Computed values

- triclinic Rh2Cu5 (No. 2), Au on the Cu site (next to 8 Cu and 4 Rh), site fraction 1/20: DFT (r2SCAN) density of states within about 0.4 eV of the Fermi level 0.926 states/eV per atom
- orthorhombic FrAuSe (No. 63), (100) surface, 7.3-Å-thick slab: hybrid DFT (HSE06) mean distance to the nearest neighbour 2.837 Å, distance between the film's outermost nuclei 3.753 Å, shortest distance between two atoms 2.441 Å
- hexagonal Ta2WMoP4 (No. 187), neutral Ta vacancy defect, 32-atom supercell: DFT-PBEsol (remark: doubtful: the average over energy may be far from the value at the Fermi level itself, and can even change the other way) density of states within about 0.4 eV of the Fermi level 0.389 states/eV per atom
- tetragonal PtZn3 (No. 139), (100) surface, 9.5-Å-thick slab: r2SCAN+SOC (remark: doubtful) density of states within about 0.2 eV of the Fermi level 0.244 states/eV per atom